Computed values

Within LDA, a parallel bilayer of GaSe-type InS on SnSe2 in AbC AbbA stacking (sites lettered from the bottom, anions in capitals, strained to a common lattice) (remark: not checked against measurements) is found to have a valence-band maximum (VBM) vs. vacuum above the slab of -6.158 eV and a conduction band edge with respect to the vacuum level above the slab of -5.433 eV. Within HSE06 on r2SCAN+rVV10 geometries, a bilayer of HfSSe (Se-Hf-S from the bottom) on ZrS2 in AbC BcA stacking (sites lettered from the bottom, anions in capitals, strained to a common lattice) (remark: not checked against measurements) is found to have an Ev(Γ) vs. top-surface vacuum level of -6.322 eV, a VBM weight on layer 1 from the bottom of 0.00 %, a VBM weight on layer 2 from the bottom of 100 %, a vacuum-aligned CBM at M (top-side vacuum reference) of -5.055 eV, a contribution of layer 1 from the bottom to the conduction band minimum of 86 % and a contribution of layer 2 from the bottom to the conduction band minimum of 14 %. Within optB86b-vdW, a bilayer of BiTeCl (Cl-Bi-Te from the bottom) on BiTeCl (Te-Bi-Cl from the bottom) in AbC AcB stacking (sites lettered from the bottom, anions in capitals) (remark: not checked against measurements) is found to have a valence-band maximum (VBM) vs. vacuum above the slab of -5.952 eV and a conduction band edge with respect to the vacuum level above the slab of -4.214 eV. Within r2SCAN+rVV10, monolayer boron phosphide on a polar monolayer of CuInP2Se6 (2×2 on 1×1 cells, the polar layer strained to fit, the polar layer's dipole towards boron phosphide, which lies on its side with the Cu) (remark: not checked against measurements) is found to have a VBM w.r.t. upper vacuum, at K (folded supercell zone) of -5.320 eV, a VBM weight on layer 1 from the bottom of 10 %, a VBM weight on layer 2 from the bottom of 90 %, a conduction band minimum relative to the vacuum above (at K in the supercell's folded zone) of -4.276 eV, a contribution of layer 1 from the bottom to the conduction band minimum of 9 % and a contribution of layer 2 from the bottom to the conduction band minimum of 91 %.